Calculated properties

## the gas-phase dissociative electron attachment e⁻ + CF3C≡CH → CF2CCH + F⁻, parent molecule: 3,3,3-trifluoropropyne
B2GP-PLYP-D3(BJ)//ωB97X-D3(BJ) results
remark: not checked against measurements
thermochemical threshold energy at 0 K: 1.58 eV

## gas-phase dissociative electron attachment e⁻ + InH(NMe3) → InH⁻ + NMe3
CCSD(T)//ωB97X-D3(BJ) results
remark: not checked against measurements
thermochemical threshold energy at 0 K: 0.27 eV

## gas-phase dissociative ionization e⁻ + HMe-amd → CH3NHCNCH3⁺ + CH3 + 2 e⁻, parent molecule: N,N'-dimethylacetamidine
PBE0-D3(BJ)//ωB97X-D3(BJ) results
thermochemical threshold energy at 0 K: 9.45 eV

## gas-phase ion-pair formation e⁻ + SeCl(OMe) → Se(OMe)⁺ + Cl⁻ + e⁻
PBE0-D3(BJ)//ωB97X-D3(BJ) results
remark: not checked against measurements
thermochemical threshold energy at 0 K: 7.86 eV

## dissociative ionization of gaseous ICl by electron impact to give I + Cl⁺ + 2 e⁻
PBE0-D3(BJ)//ωB97X-D3(BJ) results
remark: not checked against measurements
thermochemical threshold energy at 0 K: 15.10 eV

## gas-phase DEA channel AlH3(py) + e⁻ → AlH3⁻ + py, py: pyridine
r2SCAN-D4//ωB97X-D3(BJ) results
remark: not checked against measurements
thermochemical threshold energy at 0 K: 0.76 eV

## electron-induced dipolar dissociation of gaseous CF2 into F⁻ and CF⁺
PBE0-D3(BJ)//ωB97X-D3(BJ) results
remark: not checked against measurements
thermochemical threshold energy at 0 K: 11.41 eV

## gas-phase dissociative ionization e⁻ + YH(OMe)2 → YH(OMe)⁺ + OCH3 + 2 e⁻
CCSD(T)//ωB97X-D3(BJ) results
remark: not checked against measurements
thermochemical threshold energy at 0 K: 10.79 eV

## gas-phase dissociative ionization e⁻ + AlMe2(OAc) → AlMe2⁺ + OAc + 2 e⁻
PBE0-D3(BJ)//ωB97X-D3(BJ) results
remark: not checked against measurements
thermochemical threshold energy at 0 K: 11.92 eV

## electron-induced dipolar dissociation of gaseous ClOF into O⁻ and ClF⁺
B2GP-PLYP-D3(BJ)//ωB97X-D3(BJ) results
remark: not checked against measurements
thermochemical threshold energy at 0 K: 12.75 eV

## the gas-phase dissociative ionization e⁻ + SiH2Et → SiHEt⁺ + H + 2 e⁻
r2SCAN-D4//ωB97X-D3(BJ) results
remark: not checked against measurements
thermochemical threshold energy at 0 K: 10.88 eV

## gas-phase dissociative electron attachment e⁻ + TMDSO → CH3SiHOSiH(CH3)2 + CH3⁻, parent molecule: 1,1,3,3-tetramethyldisiloxane
PBE0-D3(BJ)//ωB97X-D3(BJ) results
remark: not checked against measurements
thermochemical threshold energy at 0 K: 3.89 eV

## the gas-phase dissociative electron attachment e⁻ + C6H5Br → Ph + Br⁻, parent molecule: bromobenzene
r2SCAN-D4//ωB97X-D3(BJ) results
remark: not checked against measurements
thermochemical threshold energy at 0 K: 0.05 eV

## gas-phase dissociative electron attachment e⁻ + SnH3(OiPr) → SnH2(OiPr)⁻ + H
r2SCAN-D4//ωB97X-D3(BJ) results
remark: not checked against measurements
thermochemical threshold energy at 0 K: 0.85 eV

## gas-phase dissociative ionization e⁻ + CH2=C=O → CHCO⁺ + H + 2 e⁻, parent molecule: ketene
B2GP-PLYP-D3(BJ)//ωB97X-D3(BJ) results
remark: this method's mean absolute error is over its lab check's limit
thermochemical threshold energy at 0 K: 14.34 eV

## the gas-phase ion-pair formation e⁻ + GeH2I → GeHI⁺ + H⁻ + e⁻
ωB97M-V//ωB97X-D3(BJ) results
remark: not checked against measurements
thermochemical threshold energy at 0 K: 10.07 eV

## gas-phase dissociative ionization e⁻ + [InH3]2 → InH3⁺ (as loosely held pieces) + InH3 + 2 e⁻
CCSD(T)//ωB97X-D3(BJ) results
remark: not checked against measurements
thermochemical threshold energy at 0 K: 10.57 eV

## ion-pair production in the gas phase (e + ZnH(SH) → ZnH⁺ + SH⁻ + e)
PBE0-D3(BJ)//ωB97X-D3(BJ) results
remark: not checked against measurements
thermochemical threshold energy at 0 K: 9.34 eV

## gas-phase dissociative electron attachment e⁻ + n-C3F7OCH3 → CH3OCFCF2CF3 + F⁻, parent molecule: heptafluoropropyl methyl ether
r2SCAN-D4//ωB97X-D3(BJ) results
remark: not checked against measurements
thermochemical threshold energy at 0 K: 1.72 eV

## reaction SnClI3(g) + e⁻ → SnI3⁺(g) + Cl(g) + 2e⁻
PBE0-D3(BJ)//ωB97X-D3(BJ) results
remark: not checked against measurements
thermochemical threshold energy at 0 K: 11.03 eV

## the gas-phase dissociative electron attachment e⁻ + SnCl(NMe2)2 → Sn(NMe2)2 + Cl⁻
B2GP-PLYP-D3(BJ)//ωB97X-D3(BJ) results
remark: not checked against measurements
thermochemical threshold energy at 0 K: -1.31 eV

## the gas-phase ion-pair formation e⁻ + SiClBr → SiCl⁺ + Br⁻ + e⁻
CCSD(T)//ωB97X-D3(BJ) results
remark: not checked against measurements
thermochemical threshold energy at 0 K: 7.72 eV

## reaction MoCl2(CO)2(g) + e⁻ → MoCl2(CO)⁺(g) + CO(g) + 2e⁻
CCSD(T)//ωB97X-D3(BJ) results
remark: not checked against measurements
thermochemical threshold energy at 0 K: 9.87 eV

## the gas-phase dissociative ionization e⁻ + TaF5(NCMe) → TaF4(NCMe)⁺ + F + 2 e⁻, NCMe: acetonitrile
r2SCAN-D4//ωB97X-D3(BJ) results
remark: not checked against measurements
thermochemical threshold energy at 0 K: 12.25 eV